CsCl-type LuHg in Pm-3m, no. 221 by DFT (PBE) => density of states N(E) averaged over approximately E<sub>F</sub> ± 0.2 eV 0.659 states/eV per atom, average electron speed at the Fermi level 5.590 10⁵ m/s
ordered Mg<sub>0.5</sub>Zn<sub>0.5</sub>Te in P3m1, no. 156 by PET-OMAD-S (machine-learned potential) => K<sub>0</sub> 41 GPa